Computed values

Task: estimate the GGA-PBEsol result for ordered Si0.5Ge0.5C (space group Pmn2_1, orthorhombic).
Answer: bulk modulus 189 GPa

Q: What does GGA-PBEsol give for half-Heusler ZrNiGe (space group F-43m)?
A: The bulk modulus is 152 GPa.

Q: What does GGA-PBEsol give for ordered ZrAuAl0.25Ga0.75 (space group P-43m, cubic)?
A: The bulk modulus is 130 GPa.

Task: estimate the MACE-MPA-0 (machine-learned potential) result for ordered Sn0.5Ge0.5Se0.5Te0.5 (space group Cc, monoclinic).
Answer: bulk modulus 25 GPa

Q: What does GGA-PBEsol give for ordered KLi2Sb0.5As0.5 (space group Pmm2, orthorhombic)?
A: The bulk modulus is 19 GPa.

Task: estimate the SevenNet-0 (machine-learned potential) result for Zr5Ti3N8 (space group P4/mmm).
Answer: bulk modulus 282 GPa

Q: What does PET-OMat-S+D3(BJ) (machine-learned potential) give for NiBaO2 (space group P3_121, trigonal)?
A: The bulk modulus is 84 GPa.

Q: What does GGA-PBEsol give for BaGa2O4 (space group Fd-3m)?
A: The bulk modulus is 135 GPa.

Task: estimate the EAM (force field) result for PdCoFe10 (space group C2/m, monoclinic).
Answer: bulk modulus 177 GPa

Task: estimate the GGA-PBEsol result for PtCoIr2 (space group P4mm, tetragonal).
Answer: bulk modulus 308 GPa

Task: estimate the PET-OMat-S+D3(BJ) (machine-learned potential) result for InTlCl6 (space group C2, monoclinic).
Answer: bulk modulus 14 GPa

Q: What does GGA-PBEsol give for Nb3As2P (space group Imm2, orthorhombic)?
A: The bulk modulus is 185 GPa.

Q: What does rev-vdW-DF2 give for Sb2Se2Te (space group C2/m, monoclinic)?
A: The bulk modulus is 37 GPa.

Task: estimate the optPBE-vdW result for SnPb3O (space group Pm-3m, cubic).
Answer: bulk modulus 52 GPa

Task: estimate the GGA-PBEsol result for IrCoCu2S4 (space group Pm, monoclinic).
Answer: bulk modulus 118 GPa

Task: estimate the PET-OMat-S (machine-learned potential) result for PtCo2Fe13 (space group P4/mmm, tetragonal).
Answer: bulk modulus 160 GPa

Q: What does GGA-PBEsol give for AgCu3Pt6Ti2 (space group Cm, monoclinic)?
A: The bulk modulus is 223 GPa.

Q: What does GGA-PBEsol give for V5Pd7 (space group C2/m)?
A: The bulk modulus is 220 GPa.

Q: What does rVV10 give for ZnAs2F12 (space group P-1, triclinic)?
A: The bulk modulus is 25 GPa.

Task: estimate the GGA-PBEsol result for Zn4Pt5W (space group P4/mmm, tetragonal).
Answer: bulk modulus 217 GPa

Q: What does HSE give for SnNiCoSb (space group Pmma, orthorhombic)?
A: The bulk modulus is 136 GPa.

Task: estimate the GGA-PBEsol result for PdHfGe (space group Pnma, orthorhombic).
Answer: bulk modulus 173 GPa

Task: estimate the GGA-PBEsol result for ZnNiY2O6 (space group R-3, rhombohedral).
Answer: bulk modulus 161 GPa

Q: What does PET-OMat-S (machine-learned potential) give for Al3CuNb2 (space group P6_3/mmc, hexagonal)?
A: The bulk modulus is 142 GPa.